monoclinic GaInAl2Te2SeS (Cm) | r²SCAN+D3(BJ) | formation enthalpy: -0.61 eV per atom
orthorhombic SnZrBa4O8 (Cmmm) | PET-OMat-S (machine-learned potential) | elastic Debye temperature θD: 371.4 K
hexagonal Mn6SiGe2 (P-62m) | MACE-MPA-0 (machine-learned potential) (remark: doubtful: it relaxed to a cell whose proportions differ from the given one's by over 8%) | modulus of rigidity (Hill average): 60.97 GPa | Young's modulus E in the Hill approximation: 154.0 GPa | elastic stiffness constant C11: 231.9 GPa | elastic stiffness constant C12: 85.72 GPa | elastic stiffness constant C13: 89.31 GPa | elastic stiffness constant C33: 96.20 GPa
hexagonal CuTi3N2 (P63/mmc) | SG4 | formation enthalpy: -1.26 eV per atom
monoclinic Al2Ga2N3As (Cm) | PET-OMat-S (machine-learned potential) | formation enthalpy: -0.50 eV per atom
monoclinic In2Ga2N3As (Cm) | PET-OMat-S (machine-learned potential) | modulus of rigidity (Hill average): 42.06 GPa | Young's modulus E in the Hill approximation: 108.9 GPa | Poisson's ratio from the Hill-averaged bulk and shear moduli: 0.295 | Vickers hardness (empirical model): 6.351 GPa | longitudinal sound speed in the polycrystalline material: 4.869 km s⁻¹ | transverse wave speed cT in a polycrystalline solid: 2.627 km s⁻¹
rhombohedral Lu2MgGeO6 (R3) | SevenNet-0+D3(BJ) (machine-learned potential) (remark: without LO-TO splitting) | highest optical phonon frequency at Γ: 657 1/cm
monoclinic Al2Cu2SeS3 (C2) | HSE06 | mean bond length between the Cu site and its 4 nearest neighbours: 2.364 Å